Simulation summary

optB86b-vdW gives Nb2MoZn(110) (#123) (11.5 Å thick film) an electronic DOS in a window of about ±0.2 eV centered on the Fermi energy of 0.778 states/eV per atom. DFT-PBEsol gives Ni2AgCu5(110) (#25) (6.2 Å thick film) an electronic DOS in a window of about ±0.2 eV centered on the Fermi energy of 0.594 states/eV per atom. DFT-PBEsol predicts that La8AgGa2(010) (#12) (7.7 Å thick film) has an electronic DOS in a window of about ±0.2 eV centered on the Fermi energy of 1.196 states/eV per atom. optB88-vdW gives BaAgCuSb2(100) (#129) (7.1 Å thick film) an electronic DOS in a window of about ±0.2 eV centered on the Fermi energy of 0.453 states/eV per atom. r2SCAN+SOC predicts that YIrGa(001) (#62) (11.5 Å thick film) has an electronic DOS in a window of about ±0.2 eV centered on the Fermi energy of 0.625 states/eV per atom. DFT-PBEsol predicts that a (100) slab of vanadium dioxide (VO2) (#87) (5.0 Å thick film) has an electronic DOS in a window of about ±0.2 eV centered on the Fermi energy of 0.505 states/eV per atom, a spin polarisation near the Fermi level of 96.13 % and a maximum local spin moment of 1.120 μ_B. mBEEF predicts that RuCrO4 (#65) (remark: doubtful) has an electronic DOS in a window of about ±0.2 eV centered on the Fermi energy of 0.370 states/eV per atom, a spin polarisation near the Fermi level of 50.55 % and a maximum local spin moment of 2.439 μ_B. DFT-HSE06 predicts that Ba4In2O(001) (#141) (7.6 Å thick film) has an electronic DOS in a window of about ±0.2 eV centered on the Fermi energy of 0.865 states/eV per atom. rVV10 predicts that a sheet of NpOI (P4/nmm) (2 layers) (remark: doubtful) has an electronic DOS in a window of about ±0.2 eV centered on the Fermi energy of 1.279 states/eV per atom and a spin polarisation near the Fermi level of 100 %. HISS gives the (100) surface of YRh2Ga2 (P4/nmm) (4.2 Å film) (remark: doubtful) an electronic DOS in a window of about ±0.2 eV centered on the Fermi energy of 0.534 states/eV per atom. DFT-PBEsol predicts that Ti4InBiN2(11-20) (#187) (8.0 Å thick film) has an electronic DOS in a window of about ±0.2 eV centered on the Fermi energy of 0.701 states/eV per atom. AM05 gives TiRuAgAl(100) (#119) (7.5 Å thick film) an electronic DOS in a window of about ±0.2 eV centered on the Fermi energy of 0.545 states/eV per atom.